Computed values

| compound | symmetry | system | theory | remark | result |
|---|---|---|---|---|---|
| CuLaSrSe<sub>3</sub> | P2<sub>1</sub>/m, no. 11 | (010) surface plane, 10.3 Å thick | DFT (PBEsol) | - | calculated direct gap E<sub>g</sub>,dir 1.126 eV |
| La5Pb3S | P63/mcm | neutral S interstitial, 36-atom cell, from the pure elements | DFT (PBEsol) | doubtful: a reported test of magnetic order or of stability may not show what is said of it | formation enthalpy -2.03 eV |
| CrAgSrTe<sub>3</sub> | P2<sub>1</sub>/m, no. 11 | (010) surface plane, 8.4 Å thick | PBEsol+DMFT | - | maximum PM-phase persistent d-shell moment 3.598 Bohr magnetons; highest instantaneous on-site magnetic moment of the d electrons 3.792 Bohr magnetons |
| ZrAuCuNi3 | R3m | - | DFT (PBEsol) | doubtful: the average over energy may be far from the value at the Fermi level itself, and can even change the other way | density of states N(E) averaged over approximately E<sub>F</sub> ± 0.4 eV 0.566 states/eV per atom |
| Ni<sub>2</sub>YCaAs<sub>2</sub> | P-3m1, no. 164 | Sb<sub>As</sub>, 25% Sb substitution | PBEsol+DMFT | - | maximum PM-phase persistent d-shell moment 0.091 Bohr magnetons; highest instantaneous on-site magnetic moment of the d electrons 0.957 Bohr magnetons |
| Cs4Cl3Br | I4/mmm | (100) surface, 10.5 Å film | DFT (PBEsol) | - | electron affinity 1.18 eV |
| Al<sub>10</sub>Cu<sub>2</sub>Pt<sub>3</sub>Ag | Amm2, no. 38 | - | EAM (force field) | - | bulk modulus B<sub>0</sub> 117 GPa |
| Cu<sub>3</sub>Ag<sub>2</sub> | R-3m, no. 166 | (0001) surface plane, 10.7 Å thick | r2SCAN+SOC | - | density of states N(E) averaged over approximately E<sub>F</sub> ± 0.2 eV 0.280 states/eV per atom |